DFT results

Crystal & Symmetry & Case & measured & Method & Result \\
\hline
AgBC$_{4}$N$_{4}$ & P-43m, No. 215 & -1.6% biaxial strain in the (001) plane & - & r2SCAN+rVV10 & strong-absorption onset (α = 10 μm⁻¹) 4.654 eV; reflectivity R(λ = 589 nm) 6.238 %; refractive index at 589 nm 1.666; k at 589 nm 0.000; refractive index at 193 nm 1.607; k at 193 nm 0.007 \\
SeOCl2 & P21/m & at 0.5 GPa & - & HSE06+D3(BJ) & strong-absorption onset (α = 10 μm⁻¹) 4.474 eV; reflectivity R(λ = 589 nm) 11.86 %; refractive index at 589 nm 2.050; k at 589 nm 0.000; refractive index at 193 nm 1.501; k at 193 nm 1.125 \\
Rb2NaCoH6 & P-3m1 & +3.6% shear strain between [0001] and [1-100] & - & DD-r2SCANH & strong-absorption onset (α = 10 μm⁻¹) 8.305 eV; reflectivity R(λ = 589 nm) 4.457 %; refractive index at 589 nm 1.535; k at 589 nm 0.000; refractive index at 193 nm 1.743; k at 193 nm 0.000 \\
Mg2SiO4 & P-3m1 & -2.25% uniaxial strain along [1-100] & unstrained Mg2SiO4 (forsterite): refractive index = 1.67 (at 589 nm, single value for birefringent crystal) & DFT (r2SCAN) & strong-absorption onset (α = 10 μm⁻¹) 6.928 eV; reflectivity R(λ = 589 nm) 5.976 %; refractive index at 589 nm 1.647; k at 589 nm 0.000; refractive index at 193 nm 1.886; k at 193 nm 0.075 \\
Ga$_{3}$AlSe$_{3}$S & P3m1, No. 156 & - & - & r2SCAN+rVV10 & strong-absorption onset (α = 10 μm⁻¹) 3.141 eV; reflectivity R(λ = 589 nm) 23.75 %; refractive index at 589 nm 2.901; k at 589 nm 0.037; refractive index at 193 nm 1.931; k at 193 nm 2.212 \\
Be$_{8}$CoIrAl$_{2}$ & P-4m2, No. 115 & at 3 GPa & - & hybrid DFT (HSE06) & strong-absorption onset (α = 10 μm⁻¹) 1.454 eV; reflectivity R(λ = 589 nm) 43.70 %; refractive index at 589 nm 4.564; k at 589 nm 1.210; refractive index at 193 nm 2.398; k at 193 nm 2.506 \\
GeS & Amm2 & on the lattice of SnS & unstrained GeS (Pnma): refractive index = 3.267 (at 589 nm) & rev-vdW-DF2 & strong-absorption onset (α = 10 μm⁻¹) 1.415 eV; reflectivity R(λ = 589 nm) 39.79 %; refractive index at 589 nm 4.080; k at 589 nm 1.140; refractive index at 193 nm 1.064; k at 193 nm 1.954 \\
Ti2Cl3Br3 & Amm2 & +3% biaxial strain in the (010) plane & - & r2SCAN+D3(BJ) & strong-absorption onset (α = 10 μm⁻¹) 1.294 eV; reflectivity R(λ = 589 nm) 12.31 %; refractive index at 589 nm 2.028; refractive index at 193 nm 1.522; k at 193 nm 1.018 \\
CdSnO$_{3}$ & R-3c, No. 167 & +2% biaxial strain in the (0001) plane, other dimensions held & - & DFT (r2SCAN) & strong-absorption onset (α = 10 μm⁻¹) 3.036 eV; reflectivity R(λ = 589 nm) 16.02 %; refractive index at 589 nm 2.316; k at 589 nm 0.188; refractive index at 193 nm 2.160; k at 193 nm 0.947 \\
Rb$_{2}$Al$_{2}$As$_{2}$O & C2/m, No. 12 & - & - & revM11 & strong-absorption onset (α = 10 μm⁻¹) 7.434 eV; reflectivity R(λ = 589 nm) 9.876 %; refractive index at 589 nm 1.917; k at 589 nm 0.000; refractive index at 193 nm 2.312; k at 193 nm 0.000 \\
AuS$_{2}$Cl & C222$_{1}$, No. 20 & - & - & DFT-LDA & strong-absorption onset (α = 10 μm⁻¹) 1.289 eV; reflectivity R(λ = 589 nm) 46.25 %; refractive index at 589 nm 2.849; k at 589 nm 2.527; refractive index at 193 nm 1.985; k at 193 nm 1.433 \\
KAs4N3O6 & P6/mmm & - & - & DD-r2SCANH & strong-absorption onset (α = 10 μm⁻¹) 6.121 eV; reflectivity R(λ = 589 nm) 8.606 %; refractive index at 589 nm 1.830; k at 589 nm 0.000; refractive index at 193 nm 2.450; k at 193 nm 0.645 \\